DFT results

We ran rVV10 on a sheet of Ta2NbMo2S10 (Cm) (2 layers) and found that its electronic density of states near the Fermi level (within about 0.2 eV) is 0.474 states/eV per atom.

When ordered In₀.₂₅Al₀.₁₂₅Ga₀.₆₂₅As₀.₇₅Sb₀.₂₅ (P3m1) (far pair) is calculated with PBE0, the calculated maximum gap around the Fermi energy is 0.883 eV and the calculated energy of the lowest unoccupied state relative to the highest occupied state is 0.883 eV.

We ran EAM (force field) on Ni₃PtAg₂Cu₂Al₈ (Fmm2) and found that its K_0 is 92 GPa.

We ran DFT (PBEsol) on the (11-20) surface of Co3Ag (P-6m2) (7.7 Å film) and found that its surface formation energy is 1.87 J m-2.

We ran DFT (r2SCAN) on a (112̄0)-oriented SrLaAg₂Ge₂ surface (P3̄m1) (4.5 Å film) and found that its workfunction is 3.19 eV.

When a (100)-cut slab of ordered Hf₀.₅Zr₀.₅Zn₂ (about 8 Å thick ({11-20} on the underlying hexagonal axes)) is calculated with DFT (PBEsol), the calculated electronic band gap is 0.00 eV.

When Hf₃Ru₄Al (R3̄m) is calculated with hybrid DFT (HSE06), the electronic density of states near the Fermi level (within about 0.4 eV) is 0.313 states/eV per atom.

We ran rVV10 on ordered InSbTe₂.₅S₀.₅ (Cm) and found that its formation energy per atom is -0.22 eV/atom.

We ran HSE06+D3(BJ) on an In_Mo center (next to 3 S and 3 Se) in ordered MoVS₂.₅Se₁.₅ (P1) (1 in 4) (remark: doubtful) and found that its net spin magnetic moment per cell is 4.594 μ_B.

When an Al_Cu× center (next to 2 Al and 10 Cu) in Cu₇Al (Fm3̄m) (32-atom cell) is calculated with DFT (PBEsol), the electronic density of states near the Fermi level (within about 0.4 eV) is 0.300 states/eV per atom.

When a Cu_Ag center (site 1 of 3) in Pd₂Ag₅ (C2/m) (1 in 20) is calculated with DFT (r2SCAN), the electronic density of states near the Fermi level (within about 0.4 eV) is 0.263 states/eV per atom.

When a N_O center (next to 2 Ge and 1 Pd) in a sheet of Pd₂GeO₆ (1 in 30) is calculated with DFT (PBEsol), the energy of substitution is 3.90 eV.